When Al2InLuO6 (R3) is calculated with DFT (r2SCAN) (remark: doubtful: it includes the strain energy of another functional's geometry), the formation energy referenced to the R3c phases of InAlO3 and LuAlO3 is 12.15 meV per atom.